DFT results

- K$_{4}$IBrCl$_{2}$F$_{4}$ (Amm2): r2SCAN0 K$_{2}$BrClF$_{2}$–K$_{2}$IClF$_{2}$ mixing energy (I4mm endmembers as reference) -3.478 meV per atom